Computed values

According to r2SCAN+D3(BJ), TeSe2 (R-3m) (+1.5% uniaxial strain along [1-100]) (remark: without LO-TO splitting) has a highest phonon wavenumber at q = 0 (without LO–TO splitting) of 217 cm^-1.
According to r²SCAN, tetragonal BaAg2Sn2 (I4/mmm, No. 139) (remark: without LO-TO splitting) has a highest phonon wavenumber at q = 0 (without LO–TO splitting) of 148 cm^-1.
According to MACE-MPA-0 (machine-learned potential), monoclinic RbCuSeTe2 (C2/c, No. 15) (at the lattice parameters of RbAuSeTe2) (remark: without LO-TO splitting) has a highest phonon wavenumber at q = 0 (without LO–TO splitting) of 217 cm^-1.
At the MACE-MPA-0 (machine-learned potential) level, cubic Pd3Rh (Pm-3m, No. 221) (remark: without LO-TO splitting) shows a highest phonon wavenumber at q = 0 (without LO–TO splitting) of 196 cm^-1.